Calculated properties

When WNbCsO6 in Imma is calculated with GGA-PBEsol, the electron effective mass is 0.79 electron masses.
When Mg2GeSiO6 in R3 (biaxially strained by -3.6% in the (0001) plane, cell otherwise fixed) is calculated with GGA-PBEsol, the mean distance to the nearest neighbour is 1.814 Å, the shortest distance from Si to its first shell of neighbours is 1.740 Å and the longest distance from Si to its first shell of neighbours is 1.815 Å.